Calculated properties

We ran RPBE//rev-vdW-DF2 on the decomposition of adsorbed SiI3OC(CH3)(CHC(CH3)(O)) to adsorbed acetylacetonate and adsorbed SiI3 on the silicon-terminated (011) surface of PtSi (indexed with b < a < c) (acac: acetylacetonate) (remark: only an estimate, as no saddle converged) and found that its ETS relative to the gas-phase reactant is 0.06 eV.

When the reaction Ru(C6H6)(tmm)* → Ru(CH2C(CH)CH2)(C6H6)* + H* on Ru(0001) precovered with 12.6 O per nm² (1.59 nm² cell, tmm: trimethylenemethane) is calculated with r2SCAN+rVV10//rev-vdW-DF2 (remark: the same calculation in rev-vdW-DF2 missed its lab check on clean surfaces' barriers; the barrier may be too low, as DFT didn't follow the whole path; any barrier to entering the layer is left out), the ETS relative to the gas-phase reactant is -0.41 eV.

We ran RPBE//rev-vdW-DF2 on the elementary step CH3CH2CH2CH3* → CH3CH2CH2CH2* + H* at the Co/Si-terminated (100) surface of CoSi (remark: the barrier may be too low, as DFT didn't follow the whole path) and found that its ETS relative to the gas-phase reactant is 1.09 eV.

When the reaction MoH2Cp2* → MoHCp2* + H* on Mo(110) precovered with 11.4 NH per nm² (1.75 nm² cell) is calculated with rev-vdW-DF2 (remark: this method missed its lab check on clean surfaces' barriers), the ETS relative to the gas-phase reactant is 1.01 eV.

We ran RPBE//rev-vdW-DF2 on the reaction TaCp(CO)4* → Ta(CO)4* + (Cp)* on Al-terminated Al3Ta(110) and found that its ETS relative to the gas-phase reactant is 1.69 eV.

We ran optB88-vdW//rev-vdW-DF2 on the reaction RhCp(CO)2* → Rh(cyclo[CCHCHCHCH])(CO)2* + H* on Rh(111) precovered with 1.3 (Cp) per nm² (1.57 nm² surface supercell) (remark: the same calculation in rev-vdW-DF2 missed its lab check on clean surfaces' barriers; the barrier may be too high, as the path starts above the reactants' lowest state) and found that its ETS relative to the gas-phase reactant is -2.42 eV.

When the reaction CH3CH(CH3)OH* → CH3CH(CH2)OH* + H* on Cu(111) is calculated with RPBE//rev-vdW-DF2, the ETS relative to the gas-phase reactant is 1.94 eV.

We ran RPBE//rev-vdW-DF2 on the Cl-transfer step from adsorbed SiCl(CH3)3 to the Co(0001) surface, SiCl(CH3)3* → Si(CH3)3* + Cl* and found that its ETS relative to the gas-phase reactant is 1.30 eV.

When the Cl-transfer step from adsorbed Al(CH3)Cl2 to the Ni(111) surface, Al(CH3)Cl2* → Al(CH3)Cl* + Cl* is calculated with optB88-vdW//rev-vdW-DF2 (remark: the same calculation in rev-vdW-DF2 missed its lab check), the ETS relative to the gas-phase reactant is -1.76 eV.

When the reaction C2H6* → C2H5* + H* on Si-terminated ZrSi2(021) (axes c < a < b) is calculated with RPBE//rev-vdW-DF2 (remark: the barrier may be too low, as DFT didn't follow the whole path), the ETS relative to the gas-phase reactant is 1.65 eV.

We ran rev-vdW-DF2 on the reaction Al(CH2CHCH2)(N(CH3)2)2* → Al(N(CH3)2)2* + CH2CHCH2* on Al/Co-terminated CoAl(110) (remark: this method missed its lab check) and found that its ETS relative to the gas-phase reactant is -2.89 eV.

We ran RPBE//rev-vdW-DF2 on the reaction Ni(iPr-dad)2* → Ni(CH3CH(CH3)NCHCHNC(CH3)CH3)(iPr-dad)* + H* on Ni/Si-terminated NiSi(111) (iPr-dad: 1,4-diisopropyl-1,4-diazabutadiene) (remark: the top lies below the separated reactants or products) and found that its ETS relative to the gas-phase reactant is 0.75 eV.

We ran RPBE//rev-vdW-DF2 on the elementary step H2O* → OH* + H* on O-covered Ir(111) with 5.8 preadsorbed O atoms per nm² (1.03 nm² surface supercell) (remark: any barrier to entering the layer is left out) and found that its ETS relative to the gas-phase reactant is 0.84 eV.

When bromine transfer to the surface (TiBr4* → TiBr3* + Br*) on Si-terminated C54-TiSi2(111) with an initial Cl adatom density of 10.3 nm⁻² (1.36 nm² surface supercell) is calculated with r2SCAN+rVV10//rev-vdW-DF2 (remark: the same calculation in rev-vdW-DF2 missed its lab check on clean surfaces' barriers; the layer has a lower arrangement that the search missed; the saddle has no imaginary mode on a rigid slab; the surface itself rearranges; counts from the reactant's rearranged layer; the top may be too high, as its layer is in a higher form than the reactant's; may include a further rebuilding of the surface), the ETS relative to the gas-phase reactant is 0.61 eV.

We ran rev-vdW-DF2 on the reaction RuO4* → RuO3* + O* on Al-terminated RuAl(100) (remark: this method missed its lab check; the barrier may be too low, as DFT didn't follow the whole path) and found that its ETS relative to the gas-phase reactant is -7.13 eV.

We ran RPBE//rev-vdW-DF2 on the bond scission of adsorbed SiCl3N(CH3)2 that gives N(CH3)2* and SiCl3* on the Si-terminated (10-12) surface of TaSi2 and found that its ETS relative to the gas-phase reactant is 2.03 eV.